Task: estimate the r2SCAN result for BaIn4Ga2 (space group Cmmm, No. 65).
Answer: volume-normalized absorption cross section of a small nanosphere in water (400–700 nm) 11 μm²/μm³ and volume-normalized absorption cross section of a small nanosphere in water (700–1350 nm) 2.6 μm²/μm³

Q: What does r2SCAN give for TbRu2P2 (space group I4/mmm)?
A: The cell volume per atom is 15.6 Å³/atom.

Task: estimate the r2SCAN+rVV10 result for La3CSb (space group Pm-3m, No. 221).
Answer: real dielectric function ε_1(633 nm) 2.7 and dielectric loss factor ε″ at 633 nm wavelength 4.8

Task: estimate the r2SCAN result for Cs2CuHgF6 (space group I4/mmm, No. 139).
Answer: n-type DOS effective mass 2.4 m_e, effective density of states at the conduction band edge at 300 K 9.1e+19 cm^-3, splitting between the lowest CB and the next like-spin CB 1.81 eV, energy distance to the bottom of the conduction band of opposite spin 0.66 eV, m_h 4.1 m_e and hole density-of-states effective mass 3.2 m_e